Computed values

We ran r2SCAN meta-GGA on Y2HfSi (space group I4/mmm) and found that its E$_{form}$ is -0.46 eV/atom. We ran r2SCAN+rVV10 on RhSbTeO6 (space group P21) and found that its volume is 12.3 A^3/atom. When SbSiTe3 (space group No. 148) is calculated with SCAN, the calculated density is 5.29 g/cm^3. We ran HSE06 hybrid DFT on nitratine (NaNO3) (space group R-3c) and found that its calculated lowest direct bandgap is 5.45 eV. When ZrCoNi4 (space group F-43m) is calculated with r2SCAN meta-GGA, the volume is 12.4 A^3/atom. We ran HSE06 hybrid DFT on Si3B22C4 (space group Cm) and found that its calculated E$_g$ is 2.99 eV. When Fe$_8$B$_{15}$C (space group P1) is calculated with r2SCAN meta-GGA, the K$_0$ is 316 GPa. When LaCo2Cu2Ag (space group Cmmm) is calculated with r2SCAN meta-GGA, the max. atomic moment is 1.69 Bohr magnetons, the volume magnetization μ$_{0M}$ is 0.00 T, the absolute spin polarisation at the Fermi level is 0.00 % and the energy advantage of parallel spin alignment over the best alternative arrangement is -35.7 meV per magnetic atom. We ran r2SCAN meta-GGA on MgVSiO4 (space group Cmcm) and found that its net spin moment is 0.00 Bohr magnetons per atom. We ran r2SCAN meta-GGA on Co$_2$GeS$_4$ (space group I$\bar{4}$2m) and found that its volume is 20.2 A^3/atom. We ran r2SCAN meta-GGA on VMn3Co8Si4 (space group Pm-3m) and found that its volume is 11.0 A^3/atom. When Co$_2$CrGe (space group Fm$\bar{3}$m) (u: 6.1, j: 0.35, double counting: fixed, bands: pbesol, kelvin: 600) is calculated with PBEsol+DMFT at 600 K with U = 6.1 eV, J = 0.35 eV and a fixed double counting, the magnetic-ion contribution to the states at the poorer edge of the DMFT gap (0 if there is no gap or a wide band sets it) is 0.00 %. When LiV$_2$O$_4$ (space group Imma) is calculated with r2SCAN+U, the max. atomic moment is 1.42 Bohr magnetons, the volume magnetization μ$_{0M}$ is 0.00 T and the energy advantage of parallel spin alignment over the best alternative arrangement is -3 meV per magnetic atom. When the (11$\bar{2}$6) surface plane of lithium hexafluoroantimonate(V) (space group R$\bar{3}$) is calculated with r2SCAN+rVV10, the surface energy per unit area is 0.35 J m⁻². When Ga$_2$SiTe$_5$ (space group Imm2) is calculated with r2SCAN+rVV10, the E$_{form}$ is -0.24 eV/atom. When YCo4Al8 (space group I4/mmm) is calculated with r2SCAN meta-GGA, the shear modulus of elasticity is 92 GPa and the Young's modulus of elasticity is 222 GPa. We ran r2SCAN+rVV10 on NH$_4$CrCl$_3$ (space group Cc) and found that its volume is 13.8 A^3/atom. When CuHgFeS$_3$ (space group C2) is calculated with r2SCAN meta-GGA, the K$_0$ is 72 GPa. We ran r2SCAN+rVV10 on the (011) surface plane of cyclododecasulfur (sulphur) and found that its surface energy per unit area is 0.12 J m⁻². We ran r2SCAN meta-GGA on SrAlC2 (space group R-3m) and found that its volume is 15.8 A^3/atom. When NiScAlS$_4$ (space group P2/c) is calculated with HSE06+D3, the volume is 17.1 A^3/atom. We ran r2SCAN+rVV10 on MgTaSbO$_6$ (space group Pbcn) and found that its volume is 11.0 A^3/atom. We ran r2SCAN meta-GGA on Fe5PdGa6 (space group Immm) and found that its max. atomic moment is 2.70 Bohr magnetons, its volume magnetization μ$_{0M}$ is 0.00 T, its absolute spin polarisation at the Fermi level is 0.00 % and its energy advantage of parallel spin alignment over the best alternative arrangement is -96 meV per magnetic atom. When Ca2SnSiTe6 (space group C2/m) is calculated with r2SCAN meta-GGA, the calculated density is 4.89 g/cm^3, the formation energy ΔE$_{cp}$ relative to the most competing phases is 59 meV/atom, the E$_{coh}$ is 3.38 eV/atom and the total DOS at the Fermi energy is 0.33 per eV per atom. We ran r2SCAN+rVV10 on Li$_5$MgSbTe$_2$ (space group P$\bar{3}$m1) and found that its K$_0$ is 31 GPa. We ran r2SCAN+rVV10 on FeInIrS5 (space group P2/m) and found that its volume is 19.2 A^3/atom. We ran r2SCAN meta-GGA on Mg$_3$IrO$_5$ (space group Pmmm) and found that its max. atomic moment is 0.39 Bohr magnetons, its volume magnetization μ$_{0M}$ is 0.16 T, its absolute spin polarisation at the Fermi level is 49 % and its energy advantage of parallel spin alignment over the best alternative arrangement is 9 meV per magnetic atom. When BaMnFe$_3$O$_7$ (space group C2) is calculated with HSE06 hybrid DFT, the net spin moment is 0.00 Bohr magnetons per atom. When Ruddlesden–Popper Sr$_3$V$_2$O$_7$ is calculated with G0W0@HSE06, the smallest same-spin direct gap from G0W0 on top of HSE06 is 2.43 eV, the spin splitting of the conduction band edge (HSE06+G0W0) is 0.00 eV, the HSE06+G0W0 band gap is 2.27 eV and the splitting between majority- and minority-spin valence band edges in HSE06-based G0W0 is 0.00 eV. We ran a photovoltaic cell's simulation (drift-diffusion, with HSE06's gap and AMSET on r2SCAN's bands) on BaAg$_2$Se$_2$ (space group I4$_1$/amd) (light: 405, lifetime: 1, gap: HSE06, bands: semilocal) and found that its monochromatic cell efficiency η at 405 nm is 48.9 %, its V$_{oc}$ under 405 nm laser irradiation is 2.22 V, its short-circuit current per unit incident power under 405 nm laser illumination is 297 mA/W and its FF under 405 nm laser irradiation is 74 %. When ScGaO$_2$ (space group P2$_1$/m) is calculated with r2SCAN meta-GGA, the calculated density is 4.48 g/cm^3, the formation energy ΔE$_{cp}$ relative to the most competing phases is 130 meV/atom, the E$_{coh}$ is 5.86 eV/atom and the total DOS at the Fermi energy is 0.06 per eV per atom. We ran r2SCAN meta-GGA on Pt$_3$Zn$_5$Sn$_2$ (space group P6$_3$/mmc) and found that its volume is 17.9 A^3/atom.